Calculated properties

1. amorphous-phase InGaZnO4, O atom (neighbours Ga at 1.86 Å (which has 4 O), Ga at 1.92 Å (5 O), Zn at 2.20 Å (5 O), In at 2.22 Å (6 O)), pristine structure from quench run 3, 1 eV line broadening, absolute energy scale set by the measured peak of ZnO: r2SCAN with a full core hole (remark: such values missed their lab check; a learned potential made the glass) oxygen K-edge XAS onset (0.25 Mb cross-section threshold) 532.92 eV, normalized first moment of the O K-edge XAS spectrum over 528–548 eV 538.52 eV, photon energy of the 1st of 3 absorption maxima at the oxygen K edge 534.9 eV, position of the 2nd of 3 oxygen K-edge absorption peaks 538.2 eV, O K-edge XANES peak position (peak 3 of 3) 542.7 eV
2. Mg/Hf co-substituted wurtzite AlN with cation-site fractions of 8.33% Mg and 8.33% Hf, (0001)-oriented film at -1% biaxial strain, single Al40Mg4Hf4N48 special quasirandom structure: r2SCAN+rVV10 mean Bader charge on Al atoms 2.50 e, mean Bader charge on Mg atoms 1.69 e, mean Bader charge on Hf atoms 2.32 e, mean Bader charge on N atoms -2.42 e
3. alpha-quartz silica (P3221), O–S defect pair (O_{i}–S_{O}), q = 0, point group C1: RPBE at r2SCAN's lattice d(O–Si) at the defect 1.645 Å
4. AlN(0001) with three F for every four top Al atoms and adsorbed SiCl4, coverage 1.00 per nm², reacted: split into SiCl3 (on F) and Cl (on Al), 1 Si-Cl bond opened: RPBE-D3//r2SCAN+rVV10 (remark: not checked against measurements; the slab has an unscreened polarization field; other products may be lower) reactive adsorption energy relative to the gas-phase molecule (negative = exothermic) -1.23 eV
5. gaseous GaMe2(NC4H8), name: dimethyl(pyrrolidino)gallium: ωB97X-D3(BJ) net Hirshfeld charge on the Ga atom 0.51 e, Hirshfeld fragment charge per coordinated methyl group -0.16 e, Hirshfeld charge on the pyrrolidino ligand -0.19 e
6. disordered RuO2 adlayer on Ru(0001) with surface OH coverage of 3.8 per nm² (model of native RuOx on Ru), full inhibitor layer of butanethiol (bound by BuSH + OH* → C4H9S* + H2O), A = 1.57 nm², θ = 3.8 molecules nm⁻²: RPBE//r2SCAN+rVV10 (remark: r2SCAN+rVV10 missed its lab check on layers' densities and losses; its electronic state is in doubt; one patch of a glass that a learned potential made; sensitive to the site) total reaction energy of the layer divided by its number of molecules -0.37 eV, reaction energy for re-adsorption of the most weakly bound molecule 0.13 eV
7. Si-terminated fluorite NiSi2(111) roughened by 0.25 monolayer of its own atoms on random lattice sites, mean of 2 samples, cut with its top layer 0.78 Å above the next (Ni) layer, 151 Å² surface cell: r²SCAN (remark: not checked against measurements) fraction of reflected electrons with conserved in-plane wavevector 0.68, fraction of electrons undergoing interband reflection 0.31
8. gas-phase oxidative addition Rh(EtCp)(CO) + Si2H6 → Rh(EtCp)(SiH3)2(CO): ωB97X-D3(BJ) Si–Si distance of the broken bond in the product 2.97 Å, Mayer bond order of the broken Si–Si bond in the product 0.12, Rh-Si distance (shorter new bond in the product) 2.32 Å, Rh-Si Mayer bond order (shorter new bond in the product) 0.86, Rh-Si distance (longer new bond in the product) 2.33 Å, Rh-Si Mayer bond order (longer new bond in the product) 0.84
9. the gas-phase dissociative ionization e⁻ + GaMe2(NCO) → GaMe2 + NCO⁺ + 2 e⁻: ωB97M-V//ωB97X-D3(BJ) (remark: not checked against measurements) 0 K thermochemical limit for the reaction 16.33 eV
10. wurtzite Al0.75Sc0.25N doped with 16.7% Y on the cation sites, (0001) epitaxial film, biaxial strain of +2%, alloy modelled by one Al28Sc12Y8N48 SQS, spatially uniform P reversal passing through hexagonal BN-like layers: r²SCAN spontaneous polarisation along c, taken as half the switched charge 87.3 μC cm⁻²
11. gas-phase reaction e + ZrCl3I → ZrCl3 + I⁺ + 2e: ωB97M-V//ωB97X-D3(BJ) (remark: not checked against measurements; includes a large, rough spin-orbit shift) 0 K thermochemical limit for the reaction 13.57 eV
12. gas-phase reaction Hf(iPr)(OMe)3 → HfH(OMe)3 + propene: CCSD(T)//PBE0-D3(BJ) (remark: not checked against measurements) one-step activation enthalpy at 298 K 149.0 kJ/mol